Computed values

According to DFT (r2SCAN), Al4ZnON4 in R3m has a shear modulus of 109 GPa and a Young's modulus of 277 GPa.

At the DFT (r2SCAN) level, PdIBr in P4_2/n shows a shear modulus of 2 GPa and a Young's modulus of 6 GPa.

According to r2SCAN+rVV10, NbTeI in P31m has a bulk elastic modulus of 31 GPa.

According to DFT (r2SCAN), NbTi4N4 in Cm has a cell volume per atom of 10.7 Å^3/atom.

According to r2SCAN+D4, CuSbTe3 in R3m has a net spin moment of 0.00 μB per atom.

According to DFT (r2SCAN), the (116) surface of FeNi2 in I41/amd has a surface energy σ of 2.22 J/m².

According to r2SCAN+rVV10, kyawthuite (BiSbO4) in C2/c has a shear modulus of 70 GPa and a Young's modulus of 173 GPa.

According to Boltzmann equation in PET-MAD, on a structure that the potential relaxed and DFT didn't, ScSbO4 in Cmmm (temperature: 300) has a κ_C/(κ_P + κ_C) at 300 K (phonon BTE, ML potential) of 1.00 %, a four-phonon scattering rate normalized to the total rate for heat-carrying phonons at 300 K (BTE with MLP force constants) of 4.0 %, a MFP below which phonons contribute 50% of κ_lat at 300 K (ML potential, BTE) of 56.2 nm, a κ_L along a at 300 K (MLIP, BTE) of 18.43 W m⁻¹ K⁻¹, a MLIP-based phonon thermal conductivity in the b direction at 300 K from Boltzmann transport theory of 29.65 W m⁻¹ K⁻¹ and a c-axis lattice thermal conductivity at 300 K from the Boltzmann transport equation with a machine-learned potential of 49.19 W m⁻¹ K⁻¹.